Computed values

| Crystal | System | Theory | Remark | d_NN(Ca–O) at q = +2 [Å] | off-center displacement of Ca (charge state +2) [Å] | d_NN(Ca–O) at q = 0 [Å] | off-center displacement of Ca (charge state 0) [Å] |
|---|---|---|---|---|---|---|---|
| tetragonal perovskite barium titanate | Ca-on-Ba substitution | DFT-r2SCAN | the perfect host is probably unstable at 0 K | 2.36 | 0.39 | 2.45 | 0.39 |